{"formula": "Al at the Σ3(111)[1-10] symmetric tilt CTB of fcc Rh", "case": "occupying Rh lattice sites, 1.33 solutes per nm²", "xc": "r²SCAN", "smallest distance between an aluminum atom and any rhodium atom [Å]": 2.67, "q_Bader(Al solute) [e]": 2.14, "grain boundary expansion relative to the clean boundary, measured along the boundary normal [Å]": 0.00}